When oxygen vacancy (V_O) in amorphous indium gallium zinc oxide with In:Ga:Zn = 1:1:4 (mean over samples, Fermi level at the conduction band minimum, against ½O2) is calculated with HSE06 (remark: a learned potential made the glass; not checked against measurements), the formation energy of the most stable site plus percolation barrier for migration, charge +2 is 3.79 eV.
We ran RPBE + harmonic transition-state theory on rescaled rev-vdW-DF2 geometries and vibrations on nitrogen diffusion from below toward the Cu(111) surface (2.0 N/nm², subsurface (≤ 2.15 Å deep) → surface, most stable site of each) and found that its log₁₀ rate constant (s⁻¹) at 200 °C is 10.7, its log₁₀ rate constant (s⁻¹) at 300 °C is 11.1 and its log₁₀ rate constant (s⁻¹) at 400 °C is 11.4.
When a Zr atom (bonded to 4 Cl, and to 2 O of the surface) of intact adsorbed ZrCl4 on (0001) face of low quartz (α-SiO2), terminated by geminal silanols at 9.7 per nm² (θ = 0.70 nm⁻²) is calculated with HSE06 ΔSCF on r2SCAN+rVV10 geometries (remark: not checked against measurements; less sure for a transition metal in a compound), the Zr 3d5/2 chemical shift referenced to the zirconium atom bonded to 4 Cl in the free ZrCl4 molecule is -1.25 eV.
We ran r2SCAN-D4//ωB97X-D3(BJ) on an intermediate of the gas-phase ligand exchange Pt(MeCp)(CH3)3 + Al(CH3)2Cl → Pt(MeCp)(CH3)2Cl + Al(CH3)3 (singlet spin state, old bonds retained alongside the new) (remark: not checked against measurements) and found that its relative enthalpy ΔH at 298 K (isolated reactants taken as zero) is 24.7 kJ/mol.
We ran r2SCAN+rVV10 on monoclinic (P21/c) ZrO2 with uncompensated vacancies on 3.12% of the O sites (clamped to the polar phase's (001) plane at +2% biaxial strain, in its own lowest orientation, Zr32O62 cell) (remark: not checked against measurements) and found that its mean static k value at fixed strain is 19.9, its low-frequency clamped dielectric constant normal to the film, long and twofold axes in-plane is 22.6, its orientationally averaged ε_∞ is 5.45, its smallest principal component of the clamped static dielectric tensor is 16.6, its second-largest principal static permittivity at constant strain is 20.5 and its highest principal static k value at fixed strain is 22.6.
We ran LAK on r2SCAN geometries on an O atom (neighbours Ga at 1.86 Å (which has 4 O), Ga at 1.87 Å (3 O), Ga at 1.99 Å (4 O); 3.68 Å from the defect) at an O vacancy holding one H (charge 0; as H on metal; the missing O was bonded to 1 In and 2 Ga; nearest metals In at 1.9 Å, Ga at 2.0 Å, Ga at 2.3 Å, Ga at 3.2 Å and Ga at 3.6 Å) in amorphous In-Ga mixed oxide with a molar In-to-Ga ratio of 1:5 (remark: not checked against measurements; a learned potential made the glass; this form is never the stable one in HSE06) and found that its ¹⁷O isotropic hyperfine coupling constant is -84.0 MHz, its smallest-magnitude ¹⁷O A-tensor principal component is -68.0 MHz, its principal value of A(¹⁷O) with the second-largest magnitude is -68.0 MHz and its principal value of A(¹⁷O) with the largest magnitude is -116 MHz.
We ran one-shot HSE06 on r2SCAN+rVV10 orbitals and geometries on a substrate-free HfO2 film 8 cation layers thick, cut parallel to the (101) plane of the monoclinic P21/c crystal (pristine surface) (remark: this method missed its lab check; the k-mesh can miss a band edge) and found that its mean bulk-based ionization potential (IP) of the top and bottom surfaces is 7.04 eV.
We ran r2SCAN+rVV10 on one HF molecule in hydrogen-free a-SiOC containing 9 at.% carbon (Si42C10O64 cell) (energetically preferred site in one glass model, centered 2.59 Å from the nearest atom of the unperturbed network, closest approach H–O at 1.71 Å) (remark: not checked against measurements; the glass is a bond-switching model; for the intact gas, which may also react with the glass) and found that its solution energy E_sol (gas-phase reference, negative = bound) is -0.55 eV and its ΔZPE of dissolution is 0.07 eV.
When a Ga atom (bonded to 4 O; 3.67 Å from the defect) at an O vacancy (charge +2; the missing O was bonded to 1 Ga and 3 Zn; nearest metals Ga at 2.1 Å, Zn at 2.2 Å, Zn at 2.2 Å, Zn at 2.2 Å and Ga at 3.0 Å) in amorphous Ga-Zn oxide (Ga:Zn = 1:1) is calculated with r2SCAN (remark: such values missed their lab check; a learned potential made the glass; includes a lasting rearrangement of the glass), the NQCC C_Q for Ga-71 is 21.6 MHz and the η_Q is 0.24.
When the gas-phase dissociative electron attachment e⁻ + AlH2(OtBu) → AlH2 + OtBu⁻ is calculated with ωB97M-V//ωB97X-D3(BJ) (remark: not checked against measurements), the minimum energy thermochemically required for the reaction at 0 K is 3.28 eV.
When rocksalt Al0.67Sc0.33N co-doped with 4.17% Be on the cation sublattice and 4.17% O on the anion sublattice (fully relaxed, single Al30Sc16Be2N46O2 SQS) is calculated with r2SCAN+rVV10 (remark: not checked against measurements), the unit-cell dimension a is 4.212 Å.
When Sr3Sn5 intermetallic [Cmcm] (geometry optimized at the r²SCAN level, axis convention b < a < c) is calculated with HSE06, the specific Sharvin conductance, (111) plane is 0.234 ×10¹⁵ S/m².
We ran r2SCAN on 1/2[110](001) slip in scandium nitride ScN [Fm-3m] (slip between atomic layers separated by 2.25 Å) and found that its length of the slip vector, b is 3.180 Å.
When a rhenium dopant on an indium site (ReIn) in bixbyite In2O3 [Ia-3] (ground-state configuration in each charge state) is calculated with DD-r2SCAN (remark: the supercell may bias an open shell's anisotropy; not checked against measurements), the linear strain dependence of the formation energy under in-plane biaxial tension on (001), defect charge +1, Fermi level pinned at the valence band edge is 43 meV/%, the dE_f/dε for uniaxial stress ∥ [110] (ε > 0 in tension, q = +1, E_F = E_VBM, min. over orientations) is 14 meV/% and the max. dE_f/dε over orientations (uniaxial stress ∥ [110], tensile ε > 0, q = +1, E_F = E_VBM) is 15 meV/%.
We ran transition-state theory on optB88-vdW//r2SCAN+rVV10 (no better than guessing on published processes) on the initial uptake of Mo(C6H6)2 after the inhibitor acetylacetone (enol) (100 Pa; a layer with a one-molecule gap in each cell wherever it stays) on bare Mo(110) versus amorphous Si3N4 with 4.3 NH2 and 4.3 NH per nm² (precursor at 10 Pa) (remark: r2SCAN+rVV10 missed its lab check on sticking probabilities; first steps on ideal surfaces, not a film's selectivity; one patch of a glass that a learned potential made; the slab has a lower form; this approach missed its lab check on selectivity; uptake on Mo(110) is rough; uptake on Si3N4 may be too low) and found that its log10 of the relative uptake rate on Mo(110) versus Si3N4 at 150 °C is -12.2, its log10 of the relative uptake rate on Mo(110) versus Si3N4 at 250 °C is -10.0 and its log10 of the relative uptake rate on Mo(110) versus Si3N4 at 350 °C is -8.4.
When Sc/P co-substituted Pca2₁ HfO2 (Sc on 9.38% of cation sites, P on 9.38% of cation sites) (fully relaxed, single Hf26Sc3P3O64 SQS) is calculated with r2SCAN+rVV10, the effective number of nearest neighbors of Sc is 6.1, the average length of bonds to Sc is 2.139 Å, the effective number of nearest neighbors of Hf is 6.3, the average length of bonds to Hf is 2.113 Å, the effective number of nearest neighbors of P is 4.0 and the average length of bonds to P is 1.564 Å.
We ran PBEsol on S substituting for Si at the coincidence interface of C54 TiSi2(001) with bcc Ta(110) (area per solute atom 1.18 nm², surface unit cell ratio 6:15, rotation angle 10.7°, Ta strain 1.6% and 0.2%, axis convention a < b < c) (remark: the same calculation in r2SCAN missed its lab check; an idealized interface, with no sites tried inside the Ta; the conductor would break within itself first) and found that its Rice-Wang ΔW_sep per solute, solute retained on the cleaved TiSi2 surface (< 0 embrittling) is -0.54 eV.
When the etch step (*Si)SiH3 + HCl(g) → *SiH + SiH3Cl(g) (HCl breaking the last Si-Si back bond) on Si(111), with one H on each top Si atom (1.15 nm² cell) is calculated with HSE06-D3(BJ)//r2SCAN+rVV10 (remark: not checked against measurements), the E_ads of the reactant prior to reaction (more negative = stronger binding) is -0.18 eV, the energy of reaction between the separated reactants and the separated products is -0.42 eV, the reaction energy from the separated reactants to the adsorbed products, before desorption is -0.68 eV and the desorption energy of the volatile product is 0.26 eV.
When CHCCCH* → CHCCC* + H* on Mo(110) is calculated with harmonic transition-state theory on rev-vdW-DF2 (remark: this method missed its lab check on barriers), the log10 of the forward rate constant in s⁻¹ at 200 °C is 4.9, the log10 of the forward rate constant in s⁻¹ at 300 °C is 6.4, the log10 of the forward rate constant in s⁻¹ at 400 °C is 7.4, the log10(k_rev/s⁻¹) at 300 °C, per site at unit coverages is 4.0 and the log10 γ at 300 °C, γ = reaction probability per gas-surface collision is 0.0.
When gaseous ICN (name: cyanogen iodide) is calculated with r2SCAN-D4//ωB97X-D3(BJ), the AIE is 10.59 eV.
We ran HSE06-D3(BJ) on r2SCAN+rVV10 geometries on AbC AcB-stacked antiparallel bilayer ZrSe2 (biaxial strain ε = +2%, site order: bottom to top, uppercase = anion) (remark: not checked against measurements) and found that its Δφ (electrostatic potential in vacuum, above minus below) is 39.8 mV.
We ran scalar-relativistic ωB97M-V on the Tc + La system (two neutral atoms in free space) (b = 0 trajectory on the lowest electronic state found, as a function of relative translational energy) (remark: not checked against measurements) and found that its r_min(E = 1000 eV) is 0.713 Å and its r_min(E = 3000 eV) is 0.516 Å.
We ran r2SCAN on an O atom (bonded to 1 In and 2 Zn; 3.11 Å from the defect) at an O vacancy holding one H (charge +1; as H on metal; the missing O was bonded to 3 In; nearest metals In at 2.1 Å, In at 2.1 Å, In at 2.6 Å, In at 3.3 Å and Zn at 3.5 Å) in a-In–Ga–Zn–O with cation ratio In:Ga:Zn = 2:1:2 (remark: such values missed their lab check; a learned potential made the glass) and found that its ¹⁷O quadrupole coupling constant (C_Q) is 4.87 MHz and its η_Q is 0.42.
When solid Rh(C8H12)(C9H7) (C8H12 has SMILES CC1=C(C)C(C)=C1C, C9H7 has SMILES c1cc[c-]2cccc2c1) (molecular crystal, space group P21, 2 formula units per primitive cell, hypothetical packing copied from the Co analogue) is calculated with rev-vdW-DF2, the average Rh–C bond length is 2.189 Å, the closest intermolecular C···H contact is 2.63 Å, the minimum intermolecular H–H distance is 2.32 Å and the minimum intermolecular C–C distance is 3.56 Å.